Calculated properties

We ran optB86b-vdW on Cu<sub>2</sub>Hf in P6/mmm and found that its min. optical phonon freq. at Γ (imag. as negative) is 114.1 cm^-1.